1. Ta3Nb3W (Cm): r2SCAN avg. distance from Ta to its 8 NNs 2.856 Å, avg. distance from Nb to its 8 NNs 2.846 Å
2. Ta3V2Si (Cmmm): r2SCAN avg. distance from Ta to its 8 NNs 2.733 Å
3. ZrTaNb9 (Cm): r2SCAN avg. distance from Ta to its 8 NNs 2.902 Å, avg. distance from Zr to its 8 NNs 2.931 Å
4. TaV4Pd (Cmmm): r2SCAN avg. distance from Ta to its 8 NNs 2.676 Å
5. Nb6TaMo4Ti (Immm): r2SCAN avg. distance from Ta to its 8 NNs 2.833 Å